{"formula": "pristine Ru(0001)", "case": "surface Ru atom (bonded to 9 Ru, and to N of the adsorbate; 0.1 Å above the adsorbate-free surface's top heavy atom; one of 2 alike) beside intact adsorbed Hf(NMe2)4, coverage 0.99 per nm²", "xc": "r²SCAN+rVV10", "shortest Ru–Ru bond length [Å]": 2.63, "maximum Ru–Ru bond length [Å]": 2.88, "length of the Ru-N bond to the adsorbed species [Å]": 2.22}